With DFT-r2SCAN, we obtain for Sc4AgInAl2 in R-3m an avg. Bader charge (Sc) of 1.39 e, an avg. Bader charge (Ag) of -1.50 e, an avg. Bader charge (In) of -1.42 e and an avg. Bader charge (Al) of -1.32 e.
With r2SCAN+U, we obtain for titanite-type MnSi2O5 a normalized volume derivative of the magnetic moment, (V/M)(dM/dV) of 0.06 and an incompressibility K of 138 GPa.
Calculations on Sm3Zn11 in No. 71 with DFT-r2SCAN yield an elastic modulus c44 of 53.5 GPa, an elastic modulus c55 of 34.3 GPa and an elastic modulus c66 of 49.6 GPa.
With DFT-r2SCAN, we obtain for SrCr5S8 in Cm an average Bader volume of Sr of 19.6 Å^3, an average Bader volume of Cr of 9.8 Å^3 and an average Bader volume of S of 23.3 Å^3.